Calculated properties

At the r2SCAN+rVV10 level, MoCl5 adsorbed on a full inhibitor layer of C6H6 (bound by C6H6 → C6H5* + ½ H2; 2.6 per nm²) on bare Mo(110) (1.54 nm² cell) (remark: the adsorbed precursor is ionized, so this holds only at about one per cell) shows a minimum Cl(molecule)–H(inhibitor) distance of 2.58 Å, a vertical position of the precursor's Mo atom relative to the topmost non-hydrogen atom of the unperturbed layer, positive above of 3.0 Å and a q_Bader of the adsorbed molecule of -0.86 e.

At the r2SCAN+rVV10 level, HfCl4 adsorbed on a full inhibitor layer of ethanethiol (bound by EtSH → C2H5S* + ½ H2; 6.1 per nm²) on clean tungsten (110) surface (1.48 nm² surface unit cell) shows a minimum Cl(molecule)–H(inhibitor) distance of 2.97 Å, a vertical position of the precursor's Hf atom relative to the topmost non-hydrogen atom of the unperturbed layer, positive above of 3.8 Å and a q_Bader of the adsorbed molecule of -0.03 e.